compound & system & functional & remark & calculated band gap Eg (counting any defect levels) [eV] \\
\hline
monoclinic (P21/c) Hf0.5Zr0.5O2 with Al on 3.12% of the cation sites, Gd on 3.12% of the cation sites and compensating vacancies on 1.56% of the O sites & stress-free, one quasi-random Hf15Zr15AlGdO63 cell & HSE & not checked against measurements; 4f levels left out & 5.4 \\
tetragonal (P42/nmc) HfO2 with K on 6.25% of the cation sites and compensating vacancies on 4.69% of the O sites & stress-free, one quasi-random Hf30K2O61 cell & r2SCAN+rVV10 & not checked against measurements; the tetragonal cell is distorted, and is tetragonal only on average & 4.9 \\